{"formula": "Bi₃SbTe₆", "sg": "No. 160", "case": "(0001) biaxial strain, ε = -1%", "xc": "r2SCAN+D3(BJ)", "perpendicular strain ε⊥ along the (0001) normal [%]": 1.155}
{"formula": "ZrMoS4", "sg": "P-6m2", "case": "-1.6% biaxial strain in the (0001) plane", "xc": "PBE+D3(BJ)", "perpendicular strain ε⊥ along the (0001) normal [%]": 0.511}
{"formula": "Ga₃In₂As₅", "sg": "No. 160", "case": "(0001) biaxial strain, ε = +3%", "xc": "DFT-PBEsol", "perpendicular strain ε⊥ along the (0001) normal [%]": -1.523}
{"formula": "Cd₂SSe", "sg": "No. 160", "case": "(0001) biaxial strain, ε = -3%", "xc": "DFT-PBEsol", "perpendicular strain ε⊥ along the (0001) normal [%]": 2.764}
{"formula": "Sn₂AlInO₆", "sg": "No. 146", "case": "(0001) biaxial strain, ε = -1%", "xc": "DFT-PBEsol", "perpendicular strain ε⊥ along the (0001) normal [%]": 1.081}
{"formula": "Sn₃CuAu₂", "sg": "No. 194", "case": "(0001) biaxial strain, ε = -1.5%", "xc": "DFT-r2SCAN", "perpendicular strain ε⊥ along the (0001) normal [%]": 1.133}
{"formula": "Sb₂Se₂Te", "sg": "No. 160", "case": "(0001) biaxial strain, ε = -1.5%", "xc": "PBE+D3(BJ)", "perpendicular strain ε⊥ along the (0001) normal [%]": 1.597}
{"formula": "Co₄SiGe₃", "sg": "No. 146", "case": "(0001) biaxial strain, ε = +2%", "xc": "DFT-PBEsol", "perpendicular strain ε⊥ along the (0001) normal [%]": -1.331}
{"formula": "Ge₃Si₃N₈", "sg": "No. 146", "case": "(0001) biaxial strain, ε = -1%", "xc": "DFT-PBE", "perpendicular strain ε⊥ along the (0001) normal [%]": 0.483}
{"formula": "HfZrNbN3", "sg": "P3m1", "case": "+0.5% biaxial strain in the (0001) plane", "xc": "DFT-PBE", "perpendicular strain ε⊥ along the (0001) normal [%]": -0.456}
{"formula": "Co5Pt2Cu", "sg": "P3m1", "case": "+1.5% biaxial strain in the (0001) plane", "xc": "DFT-PBEsol", "perpendicular strain ε⊥ along the (0001) normal [%]": -1.093}
{"formula": "Ta2Nb3N5", "sg": "P-6m2", "case": "-2.4% biaxial strain in the (0001) plane", "xc": "DFT-PBEsol", "perpendicular strain ε⊥ along the (0001) normal [%]": 0.973}
{"formula": "beta-sodium disulfide", "case": "(0001) biaxial strain, ε = +3%", "xc": "DFT-r2SCAN", "perpendicular strain ε⊥ along the (0001) normal [%]": -1.161}
{"formula": "Mo₂CrTi₃N₆", "sg": "No. 174", "case": "(0001) biaxial strain, ε = -0.75%", "xc": "DFT-PBEsol", "perpendicular strain ε⊥ along the (0001) normal [%]": 0.373}
{"formula": "SnZrO₄", "sg": "No. 164", "case": "(0001) biaxial strain, ε = +0.75%", "xc": "PBE+D3(BJ)", "perpendicular strain ε⊥ along the (0001) normal [%]": -0.482}
{"formula": "SnSi₇C₈", "sg": "No. 156", "case": "(0001) biaxial strain, ε = -1.6%", "xc": "DFT-r2SCAN", "perpendicular strain ε⊥ along the (0001) normal [%]": 0.324}
{"formula": "GaIn₄P₃Sb₂", "sg": "No. 160", "case": "(0001) biaxial strain, ε = +0.75%", "xc": "DFT-PBEsol", "perpendicular strain ε⊥ along the (0001) normal [%]": -0.436}
{"formula": "C40 Sn₂Hf", "case": "(0001) biaxial strain, ε = +2.4%", "xc": "DFT-r2SCAN", "perpendicular strain ε⊥ along the (0001) normal [%]": -0.735}
{"formula": "Co3NiSi4", "sg": "R3", "case": "-2% biaxial strain in the (0001) plane", "xc": "DFT-PBEsol", "perpendicular strain ε⊥ along the (0001) normal [%]": 1.642}
{"formula": "Ge3Sn", "sg": "P-3m1", "case": "+0.8% biaxial strain in the (0001) plane", "xc": "DFT-PBEsol", "perpendicular strain ε⊥ along the (0001) normal [%]": -0.309}
{"formula": "CSi₃", "sg": "No. 156", "case": "(0001) biaxial strain, ε = +2.4%", "xc": "DFT-r2SCAN", "perpendicular strain ε⊥ along the (0001) normal [%]": -0.768}
{"formula": "rhombohedral perovskite cesium germanium chloride", "case": "(0001) biaxial strain, ε = +0.75%", "xc": "DFT-PBE", "perpendicular strain ε⊥ along the (0001) normal [%]": -0.725}
{"formula": "trigonal kalsilite (AlKSiO₄)", "case": "(0001) biaxial strain, ε = -2%", "xc": "DFT-PBEsol", "perpendicular strain ε⊥ along the (0001) normal [%]": 0.663}
{"formula": "Al₂Ti₅C₃ MAX phase", "case": "(0001) biaxial strain, ε = +3%", "xc": "DFT-r2SCAN", "perpendicular strain ε⊥ along the (0001) normal [%]": -1.284}
{"formula": "CuZnS2", "sg": "P3m1", "case": "+3% biaxial strain in the (0001) plane", "xc": "DFT-PBEsol", "perpendicular strain ε⊥ along the (0001) normal [%]": -2.062}
{"formula": "V2WMoS8", "sg": "P-6m2", "case": "-1.5% biaxial strain in the (0001) plane", "xc": "rev-vdW-DF2", "perpendicular strain ε⊥ along the (0001) normal [%]": 0.641}
{"formula": "GeSiN₂", "sg": "No. 160", "case": "(0001) biaxial strain, ε = +2%", "xc": "PBE+D3(BJ)", "perpendicular strain ε⊥ along the (0001) normal [%]": -0.028}
{"formula": "GeSb₂S₄", "sg": "No. 166", "case": "(0001) biaxial strain, ε = -0.5%", "xc": "r2SCAN+rVV10", "perpendicular strain ε⊥ along the (0001) normal [%]": 0.418}
{"formula": "Cu2ClBr", "sg": "P3m1", "case": "+1.6% biaxial strain in the (0001) plane", "xc": "DFT-PBE", "perpendicular strain ε⊥ along the (0001) normal [%]": -1.422}
{"formula": "Al₂GaPAs₂", "sg": "No. 156", "case": "(0001) biaxial strain, ε = +1%", "xc": "DFT-PBEsol", "perpendicular strain ε⊥ along the (0001) normal [%]": -0.508}
{"formula": "Bi2TeSe", "sg": "P3m1", "case": "+1% biaxial strain in the (0001) plane", "xc": "PBE+D3(BJ)", "perpendicular strain ε⊥ along the (0001) normal [%]": -1.194}
{"formula": "Al₄NiPt₃", "sg": "No. 146", "case": "(0001) biaxial strain, ε = -1.2%", "xc": "DFT-PBEsol", "perpendicular strain ε⊥ along the (0001) normal [%]": 1.192}